DFT results

DFT-r2SCAN gives ThRu2P2 [P4/nmm] a cell volume per atom of 16.6 Å³/atom.
DFT-r2SCAN predicts that TbCuZn [Imm2] has a cell volume per atom of 18.6 Å³/atom.
r2SCANh gives tetragonal manganese fluoride (MnF$_{4}$) [I4$_{1}$md, no. 109] a cell volume per atom of 11.3 Å³/atom.
DFT-r2SCAN gives NaLi2TaO4 [Pmn21] a cell volume per atom of 12.5 Å³/atom.